Calculated properties

CHfNTi in P4/mmm, No. 123 by PBEsol → Debye temperature ΘD from the average sound velocity 680.7 K
HgPbSe2 in R-3m, No. 166 by PBE → ΔEf -0.28 eV atom⁻¹